Relaxed structures from a DFT study of these cases:
- Pt in place of one Si atom in the top plane of the Si-terminated C49-TiSi2(021) surface; axes a < c < b
- Pt in place of one Si atom 0.3 Å below the Si-terminated C49-TiSi2(021) surface; axes a < c < b
- Pt in place of one Si atom 5.1 Å below the Si-terminated C49-TiSi2(021) surface; axes a < c < b
- Pt in place of one Si atom 5.4 Å below the Si-terminated C49-TiSi2(021) surface; axes a < c < b

They can include metastable forms, forms that only their symmetry keeps from distorting, and reference structures, such as a clean host or a free molecule. Many lattices were held, and may come from another functional. Learned potentials proposed many of the starting structures, and made any amorphous part.

A slab (1 Pt, 47 Si and 24 Ti atoms), relaxed in rev-vdW-DF2 with the first 24 atoms held:
72
Lattice="9.3262 0 0 -3.2944 8.7249 0 0 0 25.3" pbc="T T F"
Si 5.663 0.383 5.5
Si 7.674 3.291 5.5
Si 0.358 6.2 5.5
Si 3.088 2.163 5.871
Si 5.099 5.072 5.871
Si -2.217 7.98 5.871
Ti 8.273 0.728 6.526
Ti 0.958 3.636 6.526
Ti 2.968 6.545 6.526
Ti 5.544 2.615 6.798
Ti -1.771 5.523 6.798
Ti 0.239 8.431 6.798
Si 1.403 1.179 7.454
Si 3.414 4.087 7.454
Si 5.425 6.996 7.454
Si 6.144 0.051 7.824
Si 8.154 2.959 7.824
Si 0.839 5.868 7.824
Si 4.296 1.328 8.66
Si 6.307 4.237 8.66
Si -1.009 7.145 8.66
Si 9.037 0.2 9.031
Si 1.721 3.109 9.031
Si 3.732 6.017 9.031
Ti 6.915 1.667 9.702
Ti -0.4 4.576 9.702
Ti 1.612 7.482 9.701
Ti 2.172 0.648 10.001
Ti 4.19 3.556 10.005
Ti 6.195 6.458 10.005
Si 0.043 2.119 10.63
Si 2.062 5.023 10.638
Si 4.072 7.93 10.638
Si 4.778 0.997 10.983
Si 6.79 3.903 10.989
Si -0.529 6.811 10.983
Si 2.942 2.266 11.85
Si -2.365 8.081 11.85
Si 4.966 5.163 11.879
Si 7.665 1.151 12.229
Si 0.347 4.055 12.229
Si 2.378 6.953 12.239
Ti 0.254 8.421 12.813
Ti 5.54 2.609 12.85
Ti -1.768 5.529 12.85
Ti 0.799 1.597 13.132
Ti 2.828 4.492 13.16
Ti 4.839 7.401 13.16
Si 6.005 0.159 13.812
Si 7.988 3.074 13.839
Si 0.689 5.96 13.812
Si 3.449 1.853 14.161
Si 5.505 4.791 14.223
Si -1.799 7.752 14.161
Si 8.945 0.297 14.998
Si 1.599 3.16 14.998
Si 3.647 6.075 15.087
Si 0.998 7.907 15.44
Si 6.273 2.105 15.518
Si -1.038 5.021 15.518
Ti 2.125 0.68 16.002
Ti 4.094 3.463 15.963
Ti 6.248 6.58 15.963
Ti 1.474 5.423 16.241
Ti 3.49 8.339 16.241
Ti -0.551 2.53 16.302
Si 4.672 1.009 17.015
Si -0.578 6.905 17.015
Si 6.579 4.048 17.065
Si 9.127 0.1 17.332
Si 1.847 3.06 17.332
Pt 4.337 5.599 17.35

A slab (1 Pt, 47 Si and 24 Ti atoms), relaxed in rev-vdW-DF2 with the first 24 atoms held:
72
Lattice="9.3262 0 0 -3.2944 8.7249 0 0 0 25.3" pbc="T T F"
Si 5.663 0.383 5.5
Si 7.674 3.291 5.5
Si 0.358 6.2 5.5
Si 3.088 2.163 5.871
Si 5.099 5.072 5.871
Si -2.217 7.98 5.871
Ti 8.273 0.728 6.526
Ti 0.958 3.636 6.526
Ti 2.968 6.545 6.526
Ti 5.544 2.615 6.798
Ti -1.771 5.523 6.798
Ti 0.239 8.431 6.798
Si 1.403 1.179 7.454
Si 3.414 4.087 7.454
Si 5.425 6.996 7.454
Si 6.144 0.051 7.824
Si 8.154 2.959 7.824
Si 0.839 5.868 7.824
Si 4.296 1.328 8.66
Si 6.307 4.237 8.66
Si -1.009 7.145 8.66
Si 9.037 0.2 9.031
Si 1.721 3.109 9.031
Si 3.732 6.017 9.031
Ti 6.909 1.67 9.701
Ti -0.403 4.577 9.702
Ti 1.605 7.488 9.701
Ti 2.176 0.65 10.005
Ti 4.182 3.551 10.005
Ti 6.194 6.464 9.999
Si 0.049 2.117 10.636
Si 2.058 5.023 10.637
Si 4.061 7.938 10.625
Si 4.776 0.996 10.995
Si 6.788 3.899 10.986
Si -0.523 6.813 10.986
Si 4.961 5.171 11.846
Si -2.358 8.074 11.846
Si 2.964 2.249 11.89
Si 7.657 1.152 12.223
Si 0.364 4.047 12.233
Si 2.354 6.971 12.223
Ti -1.748 5.507 12.836
Ti 5.546 2.622 12.868
Ti 0.233 8.427 12.868
Ti 0.807 1.579 13.136
Ti 2.829 4.504 13.136
Ti 4.814 7.418 13.109
Si 5.974 0.168 13.831
Si 8.01 3.05 13.835
Si 0.703 5.971 13.835
Si 5.509 4.861 14.16
Si -1.875 7.67 14.16
Si 3.499 1.879 14.26
Si 8.871 0.251 14.972
Si 1.662 3.15 15.028
Si 3.626 6.154 14.972
Si 6.255 2.1 15.502
Si -0.985 4.979 15.476
Si 0.972 7.949 15.502
Ti 1.994 0.562 15.958
Ti 4.2 3.752 15.958
Ti 6.171 6.479 16.008
Ti -0.473 2.499 16.284
Ti 1.517 5.376 16.284
Ti 3.445 8.364 16.27
Pt 4.289 1.333 16.908
Si 6.753 3.937 17.046
Si -0.571 6.833 17.046
Si 9.106 0.084 17.3
Si 3.865 5.992 17.3
Si 2.066 2.87 17.36

A slab (1 Pt, 47 Si and 24 Ti atoms), relaxed in rev-vdW-DF2 with the first 24 atoms held:
72
Lattice="9.3262 0 0 -3.2944 8.7249 0 0 0 25.3" pbc="T T F"
Si 5.663 0.383 5.5
Si 7.674 3.291 5.5
Si 0.358 6.2 5.5
Si 3.088 2.163 5.871
Si 5.099 5.072 5.871
Si -2.217 7.98 5.871
Ti 8.273 0.728 6.526
Ti 0.958 3.636 6.526
Ti 2.968 6.545 6.526
Ti 5.544 2.615 6.798
Ti -1.771 5.523 6.798
Ti 0.239 8.431 6.798
Si 1.403 1.179 7.454
Si 3.414 4.087 7.454
Si 5.425 6.996 7.454
Si 6.144 0.051 7.824
Si 8.154 2.959 7.824
Si 0.839 5.868 7.824
Si 4.296 1.328 8.66
Si 6.307 4.237 8.66
Si -1.009 7.145 8.66
Si 9.037 0.2 9.031
Si 1.721 3.109 9.031
Si 3.732 6.017 9.031
Ti 6.91 1.67 9.591
Ti -0.41 4.595 9.69
Ti 1.588 7.486 9.69
Ti 2.177 0.652 9.997
Ti 4.191 3.55 10
Ti 6.191 6.458 9.997
Si 0.034 2.115 10.65
Si 2.05 5.03 10.637
Si 4.065 7.946 10.65
Si 4.869 0.998 11.033
Si 6.818 3.818 11.033
Si -0.56 6.835 10.994
Si -2.427 8.125 11.845
Si 2.977 2.251 11.874
Si 4.977 5.145 11.873
Pt 7.566 1.217 12.148
Si 0.326 4.065 12.224
Si 2.344 6.984 12.224
Ti 5.453 2.678 12.941
Ti -1.796 5.548 12.857
Ti 0.206 8.446 12.857
Ti 2.796 4.515 13.148
Ti 0.842 1.628 13.153
Ti 4.807 7.362 13.153
Si 6 0.194 13.805
Si 7.97 3.043 13.805
Si 0.658 5.992 13.814
Si 3.443 1.904 14.243
Si 5.467 4.832 14.243
Si -1.899 7.76 14.186
Si 8.839 0.337 14.951
Si 1.587 3.205 15.014
Si 3.594 6.109 15.014
Si 6.241 2.132 15.512
Si -1.076 5.035 15.466
Si 0.942 7.953 15.467
Ti 2.065 0.701 16.014
Ti 4.097 3.616 16.031
Ti 6.105 6.546 16.014
Ti -0.575 2.552 16.322
Ti 1.438 5.453 16.296
Ti 3.441 8.361 16.321
Si -0.644 6.892 17.031
Si 4.639 1.078 17.056
Si 6.661 4.004 17.055
Si 9.103 0.154 17.284
Si 1.798 3.061 17.333
Si 3.803 5.962 17.333

A slab (1 Pt, 47 Si and 24 Ti atoms), relaxed in rev-vdW-DF2 with the first 24 atoms held:
72
Lattice="9.3262 0 0 -3.2944 8.7249 0 0 0 25.3" pbc="T T F"
Si 5.663 0.383 5.5
Si 7.674 3.291 5.5
Si 0.358 6.2 5.5
Si 3.088 2.163 5.871
Si 5.099 5.072 5.871
Si -2.217 7.98 5.871
Ti 8.273 0.728 6.526
Ti 0.958 3.636 6.526
Ti 2.968 6.545 6.526
Ti 5.544 2.615 6.798
Ti -1.771 5.523 6.798
Ti 0.239 8.431 6.798
Si 1.403 1.179 7.454
Si 3.414 4.087 7.454
Si 5.425 6.996 7.454
Si 6.144 0.051 7.824
Si 8.154 2.959 7.824
Si 0.839 5.868 7.824
Si 4.296 1.328 8.66
Si 6.307 4.237 8.66
Si -1.009 7.145 8.66
Si 9.037 0.2 9.031
Si 1.721 3.109 9.031
Si 3.732 6.017 9.031
Ti 6.914 1.668 9.712
Ti -0.417 4.596 9.712
Ti 1.585 7.491 9.712
Ti 2.224 0.687 9.943
Ti 6.175 6.402 9.943
Ti 4.175 3.561 10.012
Si 2.037 5.039 10.639
Si 0.068 2.079 10.673
Si 4.111 7.926 10.674
Si 4.776 1.012 11
Si 6.772 3.9 11
Si -0.61 6.869 10.99
Si 2.927 2.26 11.884
Si 4.952 5.188 11.884
Pt -2.435 8.131 11.874
Si 0.316 4.084 12.244
Si 2.323 6.987 12.244
Si 7.692 1.13 12.255
Ti 5.518 2.633 12.877
Ti -1.818 5.507 12.878
Ti 0.237 8.48 12.878
Ti 0.799 1.697 13.234
Ti 2.789 4.519 13.157
Ti 4.727 7.378 13.235
Si 0.627 6.014 13.821
Si 5.977 0.173 13.851
Si 7.982 3.072 13.851
Si 3.441 1.933 14.242
Si 5.439 4.822 14.242
Si -1.914 7.771 14.186
Si 8.887 0.304 15.045
Si 1.598 3.241 15.058
Si 3.564 6.085 15.058
Si 6.244 2.131 15.517
Si -1.088 5.052 15.493
Si 0.922 7.958 15.493
Ti 2.066 0.714 16.036
Ti 6.094 6.54 16.036
Ti 4.092 3.618 16.059
Ti -0.569 2.555 16.328
Ti 1.411 5.472 16.338
Ti 3.44 8.355 16.328
Si 4.643 1.077 17.065
Si 6.664 4.001 17.065
Si -0.675 6.914 17.056
Si 9.097 0.158 17.368
Si 1.8 3.07 17.371
Si 3.796 5.957 17.371
